Calculated properties

Nb3W4Mo [P4/mmm, No. 123], ε_[110] = -3%, uniaxial
functional: r2SCAN
mean atomic volume: 16.4 Å³ per atom

SrAuAs [P-6m2]
functional: r2SCAN
mean atomic volume: 24.9 Å³ per atom